| Formula | Symmetry | Theory | Resistivity times mean free path along worst axis [×10⁻¹⁶ Ω m²] |
|---|---|---|---|
| V3InC | Cmcm | DFT (r2SCAN) | 52.3 |